Computed values

ωB97X-D3(BJ) run on gas-phase reaction Mo(N(CH3)2)4 + cyclo[CH2SiH2CH2SiH2] → Mo(CH2SiH2CH2SiH2N(CH3)2)(N(CH3)2)3, second reactant: a molecular model of a carbosilane ring of two Si; surface modeled: a low-k organosilicate finished: Mo-N distance (reacting bond in the first reactant) = 1.93 Å, Mo-N Mayer bond order (reacting bond in the first reactant) = 0.96, Hirshfeld charge on the Mo in the first reactant = 0.64 e, Si-C distance (reacting bond in the second reactant) = 1.89 Å, Si-C Mayer bond order (reacting bond in the second reactant) = 1.03, Hirshfeld charge on the Si at the reaction site in the second reactant = 0.34 e
ωB97X-D3(BJ) run on the gas-phase reaction MoH2Cp2 + Si(NH2)4 → MoH2(NHSi(NH2)3)Cp + CpH, second reactant: a molecular model of an amino group; surface modeled: silicon nitride (remark: the new group bends back onto the metal, which a surface may not allow) finished: Mo-N distance (new bond in the first product) = 1.99 Å, Mo-N Mayer bond order (new bond in the first product) = 0.86, Hirshfeld charge on the Mo in the first product = 0.41 e
ωB97X-D3(BJ) run on gaseous Mo(NMe2)4⁻, doublet, anion of: tetrakis(dimethylamido)molybdenum (remark: the ion is at best metastable) finished: Mo-N distance (center to ligand) = 2.021 Å, smallest N-Mo-N angle = 103 degrees, largest N-Mo-N angle = 123 degrees
ωB97X-D3(BJ) run on gaseous Mo(NtBu)Br, name: bromo(tert-butylimido)molybdenum finished: Mo-N distance = 1.712 Å, Mo-Br distance = 2.465 Å, Br-Mo-N angle = 148 degrees
ωB97X-V run on the reactant complex of the gas-phase ligand exchange Mo(N(CH3)2)4 + Al(CH3)2Cl → Mo(N(CH3)2)3Cl + Al(N(CH3)2)(CH3)2, singlet finished: Mo-N distance (bond that the reaction breaks) = 2.16 Å, Mo-N Mayer bond order (bond that the reaction breaks) = 0.55, Al-Cl distance (bond that the reaction breaks) = 2.23 Å, Al-Cl Mayer bond order (bond that the reaction breaks) = 0.75, Mo-Cl distance (bond that the reaction forms) = 2.82 Å, Mo-Cl Mayer bond order (bond that the reaction forms) = 0.37